Ga2Al2N3As [P3m1], Cd substituting for Ga (4-fold site), 1 in 8; DFT (r2SCAN); density of states within about 0.4 eV of the Fermi energy: 0.071 states/eV per atom
Si₄GeSn₃ [P2], V_Ge[0] defect, 32-atom cell, chemical potentials of the pure elements; DFT (r2SCAN); energy of formation: 1.91 eV
Au2SO4 [Fddd], sheet, 4 layers; r²SCAN+D3(BJ); computed minimum vertical band gap: 1.748 eV
Cu6TeS2Se3 [P3m1]; PBE+D3(BJ); density of states within about 0.4 eV of the Fermi energy: 0.344 states/eV per atom
Ga₂SeS [P6̄m2], In_Ga defect (next to 1 Ga and 3 Se), 1/16 substitution; PBE+D3(BJ); energy of substitution: 0.38 eV
BiTe [P-3m1], neutral O interstitial, 36-atom cell, Te-rich; PBE+D3(BJ) (remark: doubtful); energy of formation: -0.48 eV
Cu, slab cut parallel to the (0001) plane, ~14 Å thick, outermost Cu replaced by Ag; DFT (PBEsol); mean NN distance: 2.516 Å; thickness between the outermost atoms: 12.88 Å; distance from a substituted site to the nearest host atom in the film: 2.759 Å
In₂Cu₃ScO₆ [C2/m], N_O defect (site 1 of 2), 1/18 substitution; hybrid DFT (HSE06); computed largest gap near E_F: 1.798 eV; computed electronic gap between occupied and empty levels: 0.298 eV; net spin magnetic moment per cell: 1 μB; largest local spin magnetic moment μ_spin: 0.445 μB
2H-WSe2 [P63/mmc], As substituting for Se, under +4.5% of biaxial strain in the (0001) plane, 1 in 16; DFT (PBE) (remark: doubtful: it includes the strain energy of another functional's geometry); energy of substitution: 1.48 eV
B2 RuHf [Pm3̄m], (110)-oriented surface, film 6.8 angstroms in thickness; PW91+SOC; density of states within about 0.2 eV of the Fermi energy: 0.643 states/eV per atom
Mo₂Se₂TeS, ultrathin sheet; DFT (PBEsol) (remark: doubtful: it includes the strain energy of another functional's geometry); formation energy: -0.52 eV atom⁻¹
Cs2ZrPAs [Immm], (100) surface, 10.4 Å film; DFT (PBE); workfunction: 2.80 eV